DFT results

Q: What does PBE+D3(BJ) give for Re2SSe2Te in P3m1, #156?
A: The formation energy is -0.1 eV atom⁻¹.